compound & symmetry & method & result \\
\hline
Fe$_3$Pt$_5$ & Ibam, #72 & r2SCAN meta-GGA & 3d-projected electron count per Fe site in the occupied bands 6.4; DOS-weighted average of E − E$_F$ over occupied Fe 3d states -3.80 eV; 5d-projected electron count per Pt site in the occupied bands 9.0; DOS-weighted average of E − E$_F$ over occupied Pt 5d states -3.69 eV \\
FeTe2 & Pa-3 & r2SCAN meta-GGA & 3d-projected electron count per Fe site in the occupied bands 6.6; DOS-weighted average of E − E$_F$ over occupied Fe 3d states -3.11 eV; 5s-projected electron count per Te site in the occupied bands 1.9; DOS-weighted average of E − E$_F$ over occupied Te 5s states -11.81 eV; 5p-projected electron count per Te site in the occupied bands 4.4; DOS-weighted average of E − E$_F$ over occupied Te 5p states -3.53 eV \\
La$_2$Ag$_2$O$_2$SeS & P4mm, #99 & r2SCAN meta-GGA & 4d-projected electron count per Ag site in the occupied bands 9.8; VBM-referenced center of mass of the occupied Ag 4d partial DOS -3.69 eV; 5d-projected electron count per La site in the occupied bands 1.2; VBM-referenced center of mass of the occupied La 5d partial DOS -3.22 eV; 4f-projected electron count per La site in the occupied bands 0.2; VBM-referenced center of mass of the occupied La 4f partial DOS -2.35 eV \\
Hf$_2$FePdBi$_2$ & I-42d, #122 & r2SCAN meta-GGA & 6s-projected electron count per Bi site in the occupied bands 1.6; VBM-referenced center of mass of the occupied Bi 6s partial DOS -11.75 eV; 6p-projected electron count per Bi site in the occupied bands 3.6; VBM-referenced center of mass of the occupied Bi 6p partial DOS -3.58 eV \\
EuAg2InS4 & I-42m & r2SCAN meta-GGA & 4d-projected electron count per Ag site in the occupied bands 9.7; DOS-weighted average of E − E$_F$ over occupied Ag 4d states -4.18 eV; 5d-projected electron count per Eu site in the occupied bands 1.4; 4f-projected electron count per Eu site in the occupied bands 6.7; DOS-weighted average of E − E$_F$ over occupied Eu 4f states -0.39 eV; 5s-projected electron count per In site in the occupied bands 0.9 \\
CsNaMoO$_4$·2H$_2$O & P2$_1$2$_1$2$_1$, #19 & r2SCAN meta-GGA & 1s-projected electron count per H site in the occupied bands 0.4; VBM-referenced center of mass of the occupied H 1s partial DOS -6.01 eV \\
InGe$_6$Te$_8$ & R-3, #148 & r²SCAN+rVV10 & 5s-projected electron count per In site in the occupied bands 1.1; DOS-weighted average of E − E$_F$ over occupied In 5s states -5.69 eV; 5p-projected electron count per In site in the occupied bands 1.8; 4s-projected electron count per Ge site in the occupied bands 1.7; DOS-weighted average of E − E$_F$ over occupied Ge 4s states -7.48 eV; 4p-projected electron count per Ge site in the occupied bands 2.3 \\
ordered In$_{1.5}$Ga$_{0.5}$Sn & Cmmm, #65 & r2SCAN meta-GGA & 5s-projected electron count per In site in the occupied bands 1.3; DOS-weighted average of E − E$_F$ over occupied In 5s states -4.78 eV; 5p-projected electron count per In site in the occupied bands 1.7; DOS-weighted average of E − E$_F$ over occupied In 5p states -3.66 eV; 4s-projected electron count per Ga site in the occupied bands 1.3; DOS-weighted average of E − E$_F$ over occupied Ga 4s states -5.58 eV \\